First-principles data

r2SCAN run on trigonal Al1 B4 Ga1 N6 in #156, Pb-on-Al substitution (Pb_Al), site fraction 1/4 finished: total spin magnetic moment of the cell = 1 Bohr magnetons, maximum spin magnetic moment on a single atom = 0.338 Bohr magnetons
PBEsol run on W2MoS5Se, Bi substituting for S (site 4 of 5) in a sheet, 1 in 15 finished: computed largest spacing between adjacent energy levels near the Fermi level = 1.321 eV, computed electronic gap between occupied and empty levels = 0.054 eV
PBE0@PBE run on rocksalt LiH(001), film 10.1 angstroms in thickness finished: VBM depth below vacuum = 5.08 eV
MEAM (force field) run on rhombohedral Ni-Al compound NiAl3(11-20) in #166, film 7.2 angstroms in thickness finished: surface energy per unit area = 1.15 J/m²
MACE-MPA-0 (machine-learned potential) run on monoclinic Ge1 O6 Ti2 in #5 finished: transverse wave speed cT in a polycrystalline solid = 2.519 km s⁻¹, Debye temperature from elastic wave velocities = 313.5 K
PET-OMat-S (machine-learned potential) run on monoclinic Al1 As3 In4 Sb2 in #5 finished: volume = 30.9 Å³ per atom
PW91 run on CsCl-type YCu(110), film 12.1 angstroms in thickness finished: average DOS within approximately ±0.2 eV of the Fermi level = 0.764 states/eV per atom
PBEsol run on trigonal Co-Pt-Cu compound CoPtCu(11-20) in #156, film 6.6 angstroms in thickness finished: mean NN distance = 2.433 Å, distance between the top and bottom atomic planes of the slab = 5.301 Å, smallest interatomic separation = 2.304 Å